Simulation summary

Compound	Symmetry	System	Method	Mean atomic volume [Å3/atom]
cubic Cs2SrOsO6	Fm-3m	-	DFT (LDA)	16
AgCuHgGeSe4	I-4	+0.5% biaxial strain in the (100) plane	DFT-PBEsol	24
L12 Pt3Al	-	-	PET-OMAD-S (machine-learned potential)	14
LaAlSeS	Pm	-	mBEEF	24